Calculated properties

PBEsol ΔSCF on r²SCAN+rVV10 geometries gives a Cl atom (in Cl3Si; bonded to Si; one of 2 alike) of reacted SiCl4 (split into Cl3Si (on Hf and O) and Cl (on Hf)) on fluorinated monoclinic HfO2(001), with 7.6 bridging F per nm² (coverage 0.95 per nm²) (remark: its lab check passed, but had no case like this; one of several forms of this termination; the surface is metastable, as it has a lower form; other products may be lower) an EB(Cl 2p3/2) (adsorbate-free surface E_vac = 0, calibrated to one experimental line) of 205.57 eV.

optB86b-vdW on r²SCAN geometries predicts that the Mo_i defect in TaB2 [P6/mmm, #191] (remark: not checked against measurements; it pushes an atom of B off its site) has a heat of solution of Mo from bulk molybdenum of 9.20 eV.

transition-state theory on r²SCAN+rVV10 with PBEsol's prefactor gives a single Sn adatom on W(211) (remark: this method missed its lab check on barriers; the program warned about an electronic state; the slab's magnetism may be an artefact) an adatom hop rate per path along the second-easiest diffusion direction at 25 °C of 3.5e-15 s⁻¹, an adatom hop rate per path along the second-easiest diffusion direction at 100 °C of 8.9e-10 s⁻¹, an adatom hop rate per path along the second-easiest diffusion direction at 250 °C of 0.0013 s⁻¹ and an adatom hop rate per path along the second-easiest diffusion direction at 400 °C of 3.3 s⁻¹.

RPBE//r²SCAN+rVV10 gives the etch step (*NH)2(*O)SiF + CH3F(g) → (*NH)2SiF2 + *OCH3 (CH3F breaking the Si-O back bond; NH in place of two of the site's O neighbours) on low-cristobalite SiO2(101) carrying 4.9 single silanol (≡Si–OH) sites per nm² (supercell cross-section 1.63 nm²) (remark: not checked against measurements) a reaction energy ΔEr (product relative to isolated reactants) of 1.38 eV.

PBEsol predicts that the (10-10)-plane 180° domain wall of wz-CuBr (zigzag inversion domain wall, IDB* model) (remark: not checked against measurements; the functionals may have ended in unlike forms of the wall; a lower form on the path isn't counted) has a γDW of -56.3 mJ/m².

rev-vdW-DF2//r²SCAN+rVV10 predicts that the removal of one surface atom as GaCl3(g) on Cl-covered GaAs(110) at a coverage of 8.9 Cl atoms/nm², starting from the clean surface (1.35 nm^2 surface supercell) (remark: not checked against measurements; a rebuilt layer, which a real surface needn't reach; an upper bound) has an E_removal (easiest site found, any ligands from the surface) of 0.69 eV.

r²SCAN+rVV10 predicts that the reaction Hf* + PMe3(g) → Hf(PMe3)* at a top Hf atom (originally bonded to 6 F; already out on the surface, 6.3 Å from its lattice site) on F-terminated m-HfO2(-111) (18.3 F nm⁻²) (rebuilt surface geometry, in-plane cell area 1.31 nm²) (remark: not checked against measurements; a state may be metastable; the surface has many rebuilt forms, and lower ones may exist; the surface is metastable, as it has a lower form) has a ΔE of ligand uptake of -1.79 eV.

r2SCAN predicts that an O atom (bonded to 1 Ga and 3 Zn; 2.70 Å from the defect) at interstitial H (charge -1; as H on metal; nearest metals Zn at 1.6 Å, Zn at 2.0 Å, Zn at 2.7 Å, Zn at 2.9 Å and Zn at 3.0 Å) in gallium zinc oxide (amorphous, 1 Ga per 2 Zn) (remark: such values missed their lab check; a learned potential made the glass; usually not the lowest form at this charge; includes a lasting rearrangement of the glass) has a ¹⁷O QCC (C_Q) of -3.15 MHz and a η (EFG) of 0.87.

TASK gives an O vacancy with 2 La in place of 2 Hf beside it near the interface of amorphous HfO2 on monolayer MoS2 (z = 1.1 Å into amorphous HfO2, with z = 0 at interface 1) (remark: one site in one model; the defect moves or rebonds away from this site; a nearby site is lower; a lower state of another sort isn't counted; includes a wider rearrangement of the stack; the same calculation in HSE06 missed its lab check) a Fermi level at the +1/0 charge-state crossover, relative to the monolayer MoS2 VBM of 0.83 eV.

DD-PBE0 on HSE06 geometries gives the Ca_Y–Zr_Y center in cubic Y2O3 [Ia-3, #206] (charge +1, spin 1/2, on the Y site with 6 O at a mean 2.28 Å and the Y site with 6 O at a mean 2.28 Å, about C1 symmetry, nucleus: Zr with 6 O at 2.07 to 2.22 Å, part of the defect, 5.59 Å from the atom with the most spin) (remark: the isotropic part is numerically unsure by about 3 MHz; the isotropic part lacks core polarization) an isotropic component of the ⁹¹Zr hyperfine tensor of 0.11 MHz.

PBEsol on r²SCAN geometries gives vacancy-assisted La migration in TiB2 [P6/mmm, #191] (Ti-site substitutional–vacancy pair, vacancy also on the Ti site) (remark: not checked against measurements; may not be converged with the cell's size) an Eb(solute–vacancy), with Eb > 0 for attraction of 0.36 eV.

ωB97M-V/SMD//B3LYP-D4 predicts that aqueous Zr-O scission with H2PO4⁻ as the etching species (Zr(OH)3-OZr(OH)3 cluster for ZrO2) (3 additional explicit water molecules, 1 M etchant, pathway in which the metal first binds the incoming group) (remark: this method missed its lab check; the metal has fewer neighbors than in many solids, so may react far more easily than its film; the metal may hold too few waters; ωB97M-V's barriers on metals are below measured ones; forms with a further bridge, which can be much lower, were left out) has an activation free energy at 25 °C (largest rise from the reactants or any earlier minimum) of 46.2 kJ mol⁻¹ and a base-10 logarithm of the per-bond Eyring rate in s⁻¹ at 25 °C and an etchant concentration of 1 mol L⁻¹ of 4.7.

HSE06 on r²SCAN geometries predicts that Ti hopping between interstitial positions in Mo2C [Pbcn, #60] (a < c < b) (remark: not checked against measurements; a hybrid on so coarse a k-mesh is unreliable in a metal) has a migration energy along [001] of 0.98 eV.

LDA gives a bilayer of GaSe-type Ga2SeTe (Te-Ga-Ga-Se from the bottom) on ZrSe2 sliding from AbC AbbA to AbC BccB stacking (stacking notation starts at the bottom, capitals mark anions, common in-plane lattice imposed on the layers) (remark: not checked against measurements; rough, as the gap is nearly or fully closed) a change in the vacuum-to-vacuum electric potential difference, top minus bottom of -77.5 mV, a switchable 2D polarization (half the absolute change in out-of-plane dipole moment per unit area) of 0.343 pC/m, an activation energy for interlayer sliding from AbC AbbA stacking of 32.43 meV per unit cell, an areal sliding barrier from AbC AbbA stacking of 2.609 meV/Å², an interlayer sliding barrier for sliding away from AbC BccB stacking of 7.08 meV per unit cell and a peak interlayer shear stress (out of AbC AbbA stacking) of 517 MPa.

r²SCAN+rVV10 gives tetragonal (P42/nmc) ZrO2 with Al on 12.5% of the cation sites and W on 6.25% of the cation sites (stress-free, one quasi-random Zr26Al4W2O64 cell) (remark: the tetragonal cell is distorted, and is tetragonal only on average) an average bond length of Zr of 2.136 Å.

PBEsol gives the Cr_Sn defect in rutile SnO2 [P4_2/mnm, #136] (neutral defect with 2 unpaired electrons) (remark: sensitive to a small gap between the defect's levels) a Cr–O bond-stretching force constant (2 nearest O neighbours) of 1.7 eV/Å² and a Cr–O bond-stretching force constant k (3rd–6th closest O atoms) of 3.2 eV/Å².

r2SCAN predicts that an ordered substitutional alloy with As occupying 1/8 of the P sites in InP [F-43m, #216] (neutral In8P7As supercell, space group F-43m, uniaxial tension along [111], all other stress components relaxed) has a [1-10] lateral strain at a longitudinal tensile strain of 15% of -2.0 %, a [1-10] lateral strain at a longitudinal tensile strain of 16.4% of -2.0 %, a [1-10] lateral strain at a longitudinal tensile strain of 17.5% of -2.0 %, a [1-10] lateral strain at a longitudinal tensile strain of 18.8% of -1.9 % and a [1-10] lateral strain at a longitudinal tensile strain of 20% of -1.8 %.

HSE06 on r²SCAN geometries gives an O atom (neighbours In at 2.11 Å (which has 6 O), In at 2.18 Å (4 O), In at 2.24 Å (5 O), In at 2.52 Å (7 O); 3.46 Å from the defect) at an O vacancy holding one H (charge -1; as H on metal; the missing O was bonded to 2 In and 2 Ga; nearest metals In at 1.6 Å, In at 2.0 Å, Ga at 2.2 Å, Ga at 3.0 Å and Ga at 3.3 Å) in indium gallium oxide (amorphous, 2 In per 1 Ga) (remark: such values missed their lab check; a learned potential made the glass; it may ionize in a larger cell; metals trap two of the electrons, and in HSE06 such forms are almost never as stable as charge +1; includes a lasting rearrangement of the glass) a ¹⁷O QCC (C_Q) of 1.78 MHz and a η (EFG) of 0.86.

DD-r²SCAN + one-dimensional multiphonon theory with HSE06 coupling gives interstitial B in C [Fd-3m] (net spin 0 μB at charge +1 and 1 μB at charge 0, in a metastable form at charge +1) (remark: other routes probably dominate; such values missed their lab check badly, and real capture can be far faster) a direct NMP hole capture cross section, 300 K, charge state 0 of 4.4e-23 cm².

LAK on r²SCAN geometries predicts that an In atom (bonded to 6 O; 2.34 Å from the defect) at an O vacancy (charge +2; the missing O was bonded to 4 In; nearest metals In at 2.3 Å, In at 2.7 Å, In at 2.7 Å, In at 2.8 Å and In at 3.4 Å) in amorphous In-Zn oxide (In:Zn = 5:1) (remark: such values missed their lab check, which had only other elements; a learned potential made the glass) has a ¹¹⁵In C_Q of 162 MHz.

r²SCAN on HSE06 geometries gives the La_Zr–Va_O center in monoclinic ZrO2 (charge +2, spin 1/2, on the O site with 3 Zr at a mean 2.09 Å, about C1 symmetry, nucleus: Zr with 7 O at 2.07 to 2.22 Å, 4.37 Å from the atom with the most spin) (remark: the isotropic part lacks core polarization; in a test radical the isotropic part was over 25% off the all-electron value) a ⁹¹Zr anisotropic hyperfine coupling constant b (A∥ = a + 2b) of -1.12 MHz.

optB86b-vdW predicts that a parallel bilayer of H-WTe2 on SnS2 in AbC BcB stacking (stacking notation starts at the bottom, capitals mark anions, common in-plane lattice imposed on the layers) (remark: not checked against measurements; rough, as the gap is nearly or fully closed) has a potential step (top vacuum minus bottom vacuum) of 368.2 mV, a rigid-layer shear mode frequency of 18.5 cm^-1 and a rigid-layer breathing mode frequency of 29.3 cm^-1.

r²SCAN with half a core hole predicts that an O atom (neighbours Ga at 1.91 Å (which has 5 O), Ga at 2.13 Å (5 O), Ga at 2.23 Å (5 O), In at 2.25 Å (5 O)) in In-Ga-Zn oxide (amorphous, 4:2:3 metal atomic ratio) (melt-quench model no. 6, without defects, 1 eV smearing, energy calibration from the experimental ZnO peak position) (remark: not checked against measurements; a learned potential made the glass) has an absolute height of the 1st of 3 peaks in the oxygen K-edge absorption spectrum of 1.44 Mb, a peak absorption cross section at the oxygen K edge (2nd peak out of 3) of 0.74 Mb and a σ_peak (O K-edge XAS, peak 3 of 3) of 1.02 Mb.

PBEsol ΔSCF on r²SCAN+rVV10 geometries gives a surface O atom (bonded to 5 Mg, and to Si of the adsorbate; 0.2 Å above the adsorbate-free surface's top heavy atom) beside intact adsorbed Si(OEt)4 on bare MgO (100) substrate (surface coverage 0.71 nm⁻²) (remark: its lab check passed, but had no case like this) an EB(O 1s) (adsorbate-free surface E_vac = 0, calibrated to one experimental line) of 535.75 eV and a XPS chemical shift of O 1s from the substrate component of 1.71 eV.

binary-encounter-Bethe (BEB) theory on G0W0 levels//ωB97X-D3(BJ) gives gaseous S(OH)(OEt) (name: ethoxo(hydroxo)sulfur) (remark: not checked against measurements) a Maxwellian-averaged ionization rate coefficient at an electron temperature of 2 eV of 3.3e-16 m³/s, a Maxwellian-averaged ionization rate coefficient at an electron temperature of 3 eV of 2.5e-15 m³/s, a Maxwellian-averaged ionization rate coefficient at an electron temperature of 5 eV of 1.6e-14 m³/s and a Maxwellian-averaged ionization rate coefficient at an electron temperature of 10 eV of 8.5e-14 m³/s.

DD-r²SCAN gives Re on Al's site in alpha-Al2O3 [R-3c] (net spin 2 μB at charge +2 and 3 μB at charge +1) (remark: such barriers missed their lab check, and real ones can be far lower) a classical h⁺ capture barrier (CCD curve crossing, q_initial = +1) of 0.61 eV and a hole capture barrier from Marcus theory (initial charge state +1) of 0.44 eV.

PBEsol gives the band of the bend of OH bonded to Ga and In (one mode per cell) at the reacting site before the step O-H* + SiH3(NiPr2) → O-SiH3* + HNiPr2 on a-InGaZnO4 surface at a coverage of 6.9 OH/nm² (supercell cross-section 1.2 nm²) (remark: such values missed their lab check in r2SCAN+rVV10; one small patch, and a learned potential made the glass) a vibrational frequency in the harmonic approximation of 922 cm^-1.

HSE06 gives the Li_Al–S_N center in wurtzite AlN (charge +1, spin 1, about Cs symmetry, nucleus: Al with 4 N at 1.86 to 1.93 Å, 1.93 Å from the atom with the most spin, mean of 2 alike) (remark: the isotropic part lacks core polarization) a principal ²⁷Al hyperfine coupling of smallest magnitude of -8.91 MHz, a ²⁷Al principal hyperfine constant Aii (middle in magnitude) of -12.3 MHz and a principal ²⁷Al hyperfine coupling of largest magnitude of -12.6 MHz.

DLPNO-CCSD(T)/CBS//B3LYP-D4 plus ωB97M-V/SMD solvation gives the oxidation by aqueous H2O2 of the Si–Si bond in silicon modeled as a Si(SiH3)(OH)2–SiH3 cluster (one-step oxidation at an etchant concentration of 1 mol/L, without further explicit waters) (remark: this method missed its lab check; the change with temperature is unreliable) a base-10 logarithm of the per-bond Eyring rate in s⁻¹ at 80 °C and an etchant concentration of 1 mol L⁻¹ of -5.1.

PBE0-D3(BJ)/SMD//B3LYP-D4 gives the aqueous oxidation of the Si-Si bond of SiHF-Si on an edge of a ten-atom cage cut from silicon and capped with H, as on a (100) face (a cluster model of silicon) by H2SO5 (3 further explicit waters, etchant at 1 mol/L, its parts already together, multistep oxidation) (remark: this method missed its lab check; the change with temperature is unreliable) a log10 of the Eyring rate constant per bond (s⁻¹) at 80 °C and 1 M preassociated etchant of -2.0 and a log10 of the Eyring rate constant per bond (s⁻¹) at 130 °C and 1 M preassociated etchant of -1.4.

G0W0 from r²SCAN + r²SCAN+rVV10 relaxation energies gives the Zr_Ge defect in Ge4SeS3 [P-1, #2] (at the 2i position of the ordered alloy, a site surrounded by 2 S and 1 Se atoms at 2.48 Å on average) (remark: less sure for a partly filled d or f shell; not converged with the cell's size; not checked against measurements) a charge-state transition level (2+/1+) referenced to the VBM of 0.76 eV.

LDA gives the 8-formula-unit BaZrO3 perovskite supercell with 1 Na substituted for Ba and 1 F for O (lowest-energy configuration found, zero stress, space group Amm2) (remark: not checked against measurements; its symmetry isn't settled) a theoretical band gap of 3.31 eV.